First-principles data

gaseous ScMe2(OH), name: hydroxodimethylscandium
functional: G0W0@ωB97X-D3(BJ)//ωB97X-D3(BJ)
remark: not checked against measurements
binding energy of occupied level 7, counted from the highest, with levels of like energy grouped: 29.8 eV
binding energy of occupied level 8, counted from the highest, with levels of like energy grouped: 39.0 eV

InP, S-vacancy pair (SP–VP), charge +1, spin 1/2, about C1 symmetry, nucleus: P with 4 In at 2.55 to 2.57 Å, 2.57 Å from the atom with the most spin
functional: r²SCAN on HSE06 geometries
remark: this charge is never the stable one
N↑ − N↓ in the atom's Voronoi cell: 0.061 electrons